Computed values

1. Al<sub>2</sub>ZnSnN<sub>4</sub> (Pm): RPA@r2SCAN (remark: doubtful: it includes the strain energy of another functional's geometry) ΔH<sub>f</sub> -0.78 eV/atom
2. Cs2AlGaS4 (C2): TASK (remark: doubtful) direction-averaged hole mass m<sub>h</sub> (harmonic mean) 3.041 m0